Simulation summary

Task: estimate the DD-r2SCANH result for the neutral phosphorus self-interstitial in ordered In0.375Ga0.25Al0.375P in Pm, no. 6 (supercell size: 32 atoms).
Answer: computed gap between the highest occupied and lowest unoccupied levels 0.000 eV

Task: estimate the r²SCAN result for In3NP2 in I-4m2, no. 119.
Answer: computed gap between the highest occupied and lowest unoccupied levels 0.000 eV

Task: estimate the LDA result for SnSi6 in Cm, no. 8.
Answer: computed gap between the highest occupied and lowest unoccupied levels 0.000 eV

Q: What does PBEsol give for a cadmium dopant on a copper site in Ba2CuBiO6 in I4/mmm, no. 139 (1 out of 4) (remark: doubtful: the moment doesn't fit the electron count, so bands are partly filled on this k-mesh)?
A: The computed gap between the highest occupied and lowest unoccupied levels is 0.000 eV.